Within ωB97X-V, an intermediate of the gas-phase ligand exchange WO(CH3)3F + Al(CH3)3 → WO(CH3)4 + Al(CH3)2F (singlet, with both the old and the new bonds) is found to have a d(Al–F) for the bond formed by the reaction of 1.79 Å and a Mayer bond index of the Al-F bond that the reaction creates of 0.62.
Within PBEsol ΔSCF on r2SCAN+rVV10 geometries, a surface Hf atom (bonded to 6 O, and to O of the adsorbate; 1.8 Å below the adsorbate-free surface's top heavy atom) beside intact adsorbed tBuOH on hydroxylated (1̄11) surface of monoclinic HfO₂ with 2.3 terminal and 2.3 bridging OH groups per nm² (coverage 0.76 per nm²) (remark: its lab check passed, but had no case like this; less sure for a transition metal in a compound) is found to have a binding energy offset of the hafnium 4f7/2 photoemission peak from the substrate's own peak of 0.23 eV.
The etch step (*Si)3SiBr + Cl(g) → Si-Cl-Si, with the radical bridging the two atoms whose bond has parted (Cl• breaking the Si-Si back bond) on Si(111), with one Br on each top Si atom (1.15 nm² cell) was studied in r2SCAN+rVV10 (remark: the gas has taken charge in one state, which semilocal DFT tends to put too low; without the halogen atom's spin-orbit coupling), where its zero-point vibrational energy correction to the adsorption energy before reaction equals 0.01 eV.
Within G0W0@ωB97X-D3(BJ)//ωB97X-D3(BJ), gaseous GeF(NH2) (name: amidofluorogermanium) (remark: not checked against measurements) is found to have a binding energy of occupied level 7, counted from the highest, with levels of like energy grouped of 26.9 eV and a binding energy of occupied level 8, counted from the highest, with levels of like energy grouped of 35.2 eV.
The reaction NH2* → NH* + H* (ligand's decomposition on a metal; following NH3 → NH2* + H) on clean Al(111) (1.10 nm² cell) was studied in RPBE//r2SCAN+rVV10 (remark: not checked against measurements), where its Ea equals 1.30 eV and its reverse activation energy equals 1.43 eV.
Within r²SCAN, cleavage on the (001) plane of Bi₂O₂Se (I4/mmm, #139) (anti-ThCr2Si2-type structure, a cut that shares one atomic plane's atoms between the two sides, with O outermost on both sides) (remark: not checked against measurements; the clean faces are a reconstruction, which may need heat to form; may depend on the slab's thickness) is found to have a relaxed cleavage energy (sum over both faces, 1×1 cell) of 2.42 J m⁻².
WCl₅ adsorbed on a bare Si₀.₅Ge₀.₅(100) slab, p(2×2), dimers buckled (coverage 0.82 per nm², intact) was studied in r2SCAN+rVV10 (remark: distant slab atoms move, so it may depend on the cell's size; one random arrangement of the alloy; at best metastable, as a reacted form is lower in r2SCAN+rVV10), where its deformation energy of the substrate equals 1.66 eV, its adsorbate strain energy (distortion/interaction analysis) equals 3.62 eV, its interaction energy between the deformed adsorbate and the deformed surface equals -7.77 eV, its E_ads,nl (nonlocal dispersion part of the adsorption energy) equals -0.54 eV, its change in vibrational zero-point energy (ZPE) due to adsorption equals 0.02 eV and its harmonic wavenumber of the highest-frequency adsorbate mode equals 414 cm^-1.
N substituting for O neighboring a vacant Ga site in β-Ga₂O₃ (C2/m, #12) (on the Ga site with 4 O neighbours at a mean 1.84 Å and the O site with 3 Ga neighbours at a mean 1.87 Å, net spin 1 μB at charge -1 and 0 μB at charge -2, in a metastable form at charge -2) was studied in HSE06 (remark: one charge is never the lowest (negative U); the host also self-traps holes; such values missed their lab check), where its emission linewidth at 0 K for hole capture by the -2 charge state equals 0.51 eV.
Within rev-vdW-DF2//r2SCAN+rVV10, the removal of one surface atom as AsCl3(g) on GaAs(110) (initially clean) + 2.2 HCl(ads) per nm² (1.35 nm² cell) (remark: not checked against measurements; an upper bound) is found to have an energy cost of removal at the easiest site found, with any ligands abstracted from the surface of 4.95 eV.
a single oxygen adatom on the bare NiSi(010) surface indexed in the Pnma setting with b as the smallest lattice parameter was studied in rev-vdW-DF2 (remark: the same calculation in r2SCAN+rVV10 missed its lab check on barriers; probably depends on the cell's size; the thin slab distorts; the surface is metastable, as it has a lower form), where its activation energy for adatom hopping along the easiest direction equals 1.099 eV and its surface migration energy by the hopping mechanism, second easiest direction equals 2.711 eV.
Fe substituting for Ti in anatase TiO₂ (net spin 3 μB at charge +1 and 4 μB at charge 0) was studied in HISS (remark: the same atoms are lower as another defect; such values missed their lab check), where its PL FWHM (0 K, electron capture, initial charge +1) equals 0.70 eV.
Within r2SCAN+rVV10, the etch step (*O)3Si(CH3) + H2O(g) → (*O)2Si(CH3)(OH) + *OH (H2O breaking the Si-O back bond) on OH-terminated SiO₂(101) (α-cristobalite, single silanols, 4.9 OH nm⁻²) (1.63 nm² cell) (remark: this method missed its lab check on barriers) is found to have an activation energy Ea with respect to the adsorbed reactant state of 2.09 eV.
Within r²SCAN, Be migration by the vacancy mechanism in TiSi2 (Cmcm) (on Si's site, paired with a vacancy of Si, axes a < c < b) (remark: not checked against measurements) is found to have a vacancy–solute binding energy, positive for attraction of -0.23 eV.
Within DD-PBE0 on HSE06 geometries, C on Al's site next to a vacancy of Al in alpha-Al2O3 (R-3c) (charge +2, spin 2, about C1 symmetry, nucleus: O with 4 Al at 1.87 to 2.00 Å, 9.22 Å from the atom with the most spin) (remark: the ground state is unsure) is found to have an a_iso(¹⁷O) of -8.00 MHz, an axial component of the ¹⁷O hyperfine tensor, (A∥ − A_iso)/2 of -5.83 MHz, an eQV_zz/h at the ¹⁷O nucleus of 3.15 MHz and a N↑ − N↓ in the atom's Voronoi cell of 0.132 electrons.
A C atom (in C6H7N; bonded to 2 C and N) of reacted aniline (bonded to the surface, from which H2S came loose) on cubic (zinc-blende) ZnS(110) with a 1:1 H₂S:top-layer Zn ratio, one third of the H₂S split to SH + H (coverage 0.82 per nm²) was studied in HSE06 ΔSCF on r2SCAN+rVV10 geometries (remark: its lab check passed, but had no case like this; the surface is metastable, as it has a lower form; other products may be lower), where its C 1s core-level binding energy (CLBE, from the surface's pre-adsorption vacuum level, aligned to one measured peak) equals 290.68 eV.
The band of the antisymmetric deformation of CH3 bonded to Si (6 modes per cell) at the reacting site after the step N-H* + SiMe3(NMe2) → N-SiMe3* + HNMe2 on NH₂/NH-terminated β-Si₃N₄(101̄0) (4.5 NH₂ nm⁻², 4.5 NH nm⁻²) (1.3 nm² cell) was studied in r2SCAN+rVV10 (remark: such values missed their lab check in r2SCAN+rVV10; the product may have lower forms), where its harmonic vibrational frequency of the band's lowest mode equals 1432 cm^-1, its highest harmonic normal-mode frequency within the band equals 1466 cm^-1, its harmonic vibrational frequency for an electric field normal to the surface equals 1460 cm^-1 and its infrared absorption wavenumber (harmonic approx., in-plane field) equals 1454 cm^-1.
Within binary-encounter-Bethe (BEB) theory on G0W0 levels//ωB97X-D3(BJ), gaseous ZnMe(CH2Ph) (name: (benzyl)(methyl)zinc) (remark: this method missed its lab check) is found to have a total electron-impact ionization cross section at the peak of 23.4 Å².
Within r²SCAN, an O atom (bonded to 1 In and 3 Zn; 2.54 Å from the defect) at interstitial H (charge -1; as a hydroxyl; nearest metals Zn at 2.3 Å, Zn at 2.4 Å, Zn at 2.5 Å, In at 2.5 Å and Zn at 2.8 Å) in amorphous indium gallium zinc oxide with an atomic ratio of In:Ga:Zn = 5:1:6 (remark: such values missed their lab check; a learned potential made the glass; it may ionize in a larger cell; metals trap two of the electrons, and in HSE06 such forms are almost never as stable as charge +1) is found to have a ¹⁷O quadrupolar coupling constant C_Q of -1.75 MHz and an EFG tensor asymmetry of 0.51.
Within rev-vdW-DF2, the reaction Ir(EtCp)(cod)* → Ir(cyclo[CCH2CH2CHCHCH2CH2CH])(EtCp)* + H* on Ir(211) precovered with 1.1 (EtCp) per nm² (1.82 nm² cell, cod: 1,5-cyclooctadiene) (remark: this method missed its lab check on clean surfaces' barriers; the layer rearranges into a higher form than its reference, and a lower one may exist; an adsorbate's ring lies on the surface, and has nearly left its metal; the barrier may be far too high, as the path may not begin at the reactant's lowest pose; the search may have missed a lower arrangement of the layer) is found to have an activation energy from the adsorbed reactant of 0.82 eV.
Within r²SCAN, Sc substituting for Ga neighboring interstitial N in wurtzite GaN (in its lowest form at each charge) (remark: not checked against measurements) is found to have an E(−/0) - E_VBM of 1.86 eV, a ∂(ε(0/-1) − E_VBM)/∂P of 3 meV/GPa and a pressure coefficient of the depth of the (0/-1) charge transition level below the conduction band edge of 33 meV/GPa.
Within LAK with a full core hole on r2SCAN geometries, an O atom (of a hydroxyl; neighbours Ga at 1.93 Å (which has 4 O), Zn at 2.09 Å (4 O); H at 0.971 Å; 0.97 Å from the defect) at interstitial H (charge +1; as a hydroxyl; nearest metals Ga at 2.5 Å, Zn at 2.6 Å, In at 3.0 Å, Zn at 3.0 Å and Zn at 3.1 Å) in amorphous indium gallium zinc oxide with an atomic ratio of In:Ga:Zn = 1:3:6 (remark: such values missed their lab check; a learned potential made the glass) is found to have a defect-induced shift of the same atom's O K-edge onset of 1.65 eV and an E_centroid(with defect) − E_centroid(without defect) for the same atom's O K-edge absorption of 0.85 eV.
Within r2SCAN+rVV10, the band of the bend of SiH bonded to three Si (mixed with the bend of SiH bonded to Ge and two Si; 2 modes per cell) at the reacting site before the step H* + H* → H2(g) (at the two atoms of one dimer (Si-H and Si-H)) on otherwise clean Si0.75Ge0.25(001)-2×1 (2.4 nm² cell) is found to have a band composition (share of the assigned motion) of 73 %.
Within r²SCAN, an O atom (bonded to 2 Ga and 1 Zn; 3.08 Å from the defect) at interstitial H (charge +1; as a hydroxyl; nearest metals Zn at 2.5 Å, Zn at 2.6 Å, Ga at 3.3 Å, Zn at 3.4 Å and In at 3.4 Å) in InGaZnO₄ (amorphous, low density, 5.24 g/cm³) (remark: not checked against measurements; a learned potential made the glass; includes a lasting rearrangement of the glass; without the cell's charged background, about 0.2 eV higher per unit of positive charge; with the core hole its sign may differ) is found to have an initial-state contribution to the O 1s binding energy shift from the average over O atoms in the defect-free film of 0.26 eV and an initial-state contribution to the O 1s binding energy shift, referenced to the same atom with no defect present of -0.07 eV.
the oxidative addition of Si₂H₆ to Ir(hfac)(CO)₂ in the gas phase, giving Ir(SiH₃)₂(hfac)(CO)₂ (hfac: hexafluoroacetylacetonate) was studied in transition-state theory with Eckart tunneling on PBE0-D3(BJ)//ωB97X-D3(BJ) (remark: the same calculation in ωB97M-V missed its lab check on rates; may be far slower at low pressure), where its log10(k∞/cm³ molecule⁻¹ s⁻¹) at 100 °C equals -25.1, its log10(k∞/cm³ molecule⁻¹ s⁻¹) at 200 °C equals -23.0, its log10(k∞/cm³ molecule⁻¹ s⁻¹) at 300 °C equals -21.5 and its log10(k∞/cm³ molecule⁻¹ s⁻¹) at 400 °C equals -20.5.
Within ωB97X-D3(BJ), the gas-phase abstraction Si(OCH3)4 + Br → Si(OCH2)(OCH3)3 + HBr is found to have a length of the new bromine–hydrogen bond in the second reaction product of 1.42 Å, a Br–H Mayer bond order in the second product (new bond) of 0.99 and a net charge on Br in the second product from Hirshfeld population analysis of -0.10 e.
The reaction Zr(HCOO)4* → Zr vacancy + Zr(HCOO)4(g) at a top Zr atom (originally bonded to 6 F) on β-ZrF₄ (1̄11) surface (1.80 nm² cell) was studied in rev-vdW-DF2//r2SCAN+rVV10 (remark: not checked against measurements; a state may be metastable), where its energy change on desorption of the etch product equals 2.59 eV.
Within RPBE on r2SCAN geometries, vacancy-mediated Zn diffusion in V₂AlC (P6₃/mmc, #194) (on Al's site, paired with a vacancy of Al) (remark: not checked against measurements) is found to have a vacancy–solute binding energy, positive for attraction of -0.05 eV.
Randomly placed interstitial N atoms in CoSi (P2₁3, #198) (12.0 per 100 lattice sites, begun with parallel moments) was studied in PBEsol (remark: not fully relaxed), where its typical spacing from one nitrogen atom to the closest other nitrogen atom equals 2.89 Å, its typical distance d(N–Co) to the closest Co atom equals 1.87 Å, its typical distance d(N–Si) to the closest Si atom equals 1.74 Å, its typical spacing from one cobalt atom to the closest other cobalt atom equals 2.62 Å, its typical distance d(Co–Si) to the closest Si atom equals 2.26 Å and its typical spacing from one silicon atom to the closest other silicon atom equals 2.63 Å.
Within LAK on r2SCAN geometries, an O atom (bonded to 2 In and 2 Zn; 3.22 Å from the defect) at an O vacancy with one H 3.4 Å away (charge -1; as H on metal; the missing O was bonded to 1 Ga and 2 Zn; the metals nearest to the vacant site are Zn at 1.6 Å, Zn at 1.7 Å, Zn at 2.1 Å, Zn at 2.2 Å and Zn at 3.3 Å) in amorphous indium gallium zinc oxide with an atomic ratio of In:Ga:Zn = 1:1:4 (remark: such values missed their lab check; a learned potential made the glass; it may ionize in a larger cell; metals trap two of the electrons, and in HSE06 such forms are almost never as stable as charge +1; includes a lasting rearrangement of the glass) is found to have a ¹⁷O quadrupolar coupling constant C_Q of -3.05 MHz.
the dissociation of adsorbed SiH₂I₂ into adsorbed SiH₂I and adsorbed I on the Si-terminated (111) surface of CoSi₂ precovered with 6.3 I per nm² (1.12 nm² cell) was studied in r2SCAN+rVV10//rev-vdW-DF2 (remark: the same calculation in rev-vdW-DF2 missed its lab check on clean surfaces' barriers; the layer has a lower arrangement that the search missed; a lower path may have been missed), where its activation energy from the adsorbed reactant equals 1.21 eV and its ETS − E(gas-phase reactant) equals 0.55 eV.
an anatase cell of 16 TiO₂ units in which boron replaces 1 of the titanium atoms and fluorine replaces 1 of the oxygen atoms (lowest arrangement found, stress-free, space group P1, the ideal anatase cell's axes a ≤ b) was studied in PBEsol (remark: not checked against measurements; includes local shifts around the defects), where its mean Ti polar displacement ⟨ua⟩ equals 0.006 Å, its average polar displacement of Ti along b equals 0.006 Å and its average c-axis polar displacement of titanium atoms equals 0.017 Å.
Within detailed balance with unit sticking on rev-vdW-DF2, Al(CH3CH(CH2)CH3)Cl2 adsorbed on Al-terminated Ni2Al3(10-11) (remark: this method missed its lab check on binding energies) is found to have a log10 of the desorption rate constant in s⁻¹ at 200 °C of -7.9, a log10 of the desorption rate constant in s⁻¹ at 300 °C of -3.4 and a log10 of the desorption rate constant in s⁻¹ at 400 °C of -0.3.